We ran r²SCAN with independent particles and HSE06's gap, at 589 nm on lithium zinc phosphide (F4̄3m) (gap: HSE06, wavelength: 589, thickness: 500) and found that its sub-direct-gap refractive index n(589 nm) is 3.18 and its refractive-index anisotropy Δn at 589 nm (when below the direct energy gap) is 0.000.